Calculated properties

Crystal, System, Functional, Remark, Result
isolated slab with 6 metal-atom layers built from bulk antipolar Pbca Hf0.5Zr0.5O2 in the (001) orientation, "indexed on a 10.0 × 5.2 × 5.1 Å cell, Hf and Zr in alternate planes, bare, doped with 1 Ti for Hf per 53 Å² cell, dopants in the middle layers", one-shot HSE06 on r²SCAN+rVV10 orbitals and geometries, not checked against measurements, "doping reaction energy (reactant: rutile TiO2, by-product: monoclinic HfO2) 0.565 eV per Ti"
unsupported (001) nanosheet comprising 6 cationic layers of m-ZrO2 (P21/c), "1 Ti_Zr in a bare 2×1 cell of 54 Å², dopants in the first subsurface cation layer", LDA on r²SCAN+rVV10 geometries, not checked against measurements, "doping reaction energy (reactant: rutile TiO2, by-product: monoclinic ZrO2) 0.171 eV per Ti; Δ(E_vac,near − E_vac,far) on doping (faces near to and far from the dopants) 0.02 eV"
isolated slab with 6 metal-atom layers built from bulk antipolar Pbca HfO2 in the (001) orientation, "indices based on a 10.0 × 5.2 × 5.0 Å cell, adsorbate-free, 1 Ti on the Hf sublattice per 52 Å² cell, dopants at surface cation sites", r²SCAN+rVV10, not checked against measurements, "doping reaction energy (reactant: rutile TiO2, by-product: monoclinic HfO2) -0.761 eV per Ti; Δ(E_vac,near − E_vac,far) on doping (faces near to and far from the dopants) -0.55 eV"